First-principles data

MgZr4Zn(110) surface (No. 123) (4.4 Å slab) was studied in HSE06 hybrid DFT, where its theoretical energy band gap equals 0.00 eV. Within HISS, Nb5Si3 (P63/mcm) is found to have an average DOS within approximately ±0.4 eV of the Fermi level of 0.465 states/eV per atom. MgAu5Cu4 (P4/mmm) was studied in r2SCAN meta-GGA, where its unit cell dimension a equals 3.203 angstrom and its cell parameter along the c axis equals 14.69 angstrom. Within r2SCAN meta-GGA, BaSr3Sn2O8 (No. 8) is found to have a CBM effective mass of 0.39 m_0. RhPd4Ni4(110) surface (No. 139) (11.2 Å slab) was studied in r2SCAN meta-GGA, where its magnetic moment per atom equals 0.69 μB per atom. Zr4Ta2NbVGe4 (No. 12) was studied in DFT (PBEsol), where its E_f equals -0.72 eV atom⁻¹. Within HSE06 hybrid DFT, Mg6AuGa(100) surface (No. 139) (9.8 Å slab) is found to have a vacuum work function of 3.79 eV. A neutral vacant Ti site (Va_Ti) (site 1 of 2) in Ti2Co2Cu2GaAl (No. 115) (supercell size: 32 atoms) was studied in DFT (PBEsol), where its average DOS within approximately ±0.4 eV of the Fermi level equals 0.759 states/eV per atom.